{"compound": "a-InGaZnO (In:Ga:Zn = 1:4:1)", "system": "O atom (bonded to 2 Ga and 1 Zn; 3.63 Å from the defect) at an O vacancy holding two H (charge +2; as one H on metal and a hydroxyl; the missing O was bonded to 1 In and 2 Ga; nearest metals Ga at 1.6 Å, Ga at 2.0 Å, In at 2.6 Å, Ga at 3.2 Å and Ga at 3.3 Å)", "method": "LAK on r2SCAN geometries", "remark": "such values missed their lab check; a learned potential made the glass", "¹⁷O quadrupolar coupling constant C_Q [MHz]": 4.90}